zinc-blende Ge0.5Si0.5 | HSE06 | calculated energy gap: 1.1 eV; vs measured: Ge0.5Si0.5 (alloy, amorphous): optical gap = 1.43 eV (film, hydrogenated a-Si,Ge:H, about 50 at.% Ge, magnetron sputtered, Tauc plot)
pucherite (bismuth vanadate) | HSE06 | calculated energy gap: 3.7 eV
orthorhombic Y2TeO6 in No. 19 | r2SCAN | calculated energy gap: 4.1 eV
tetragonal SrNiSi4O10 in No. 130 | HSE06 | calculated energy gap: 3.6 eV
hexagonal sodium aluminate in No. 194 | r2SCAN | calculated energy gap: 5.7 eV
trigonal GeSi5C6 in No. 156 | DD-r2SCANH with spin-orbit coupling | calculated energy gap: 2.9 eV
ZnBeS2 in Pmc21 | DD-RSH-CAM with spin-orbit coupling | calculated energy gap: 5.1 eV
rhombohedral FeIn2GaO6 in No. 146 | r2SCANh | calculated energy gap: 3.1 eV